Ca2MgCdSi4O12 in C2 by PW91 (remark: doubtful: it includes the strain energy of another functional's geometry) => energy relative to the composition-weighted average of CaMgSi2O6 and CaCdSi2O6 in their C2/c forms 6.176 meV/atom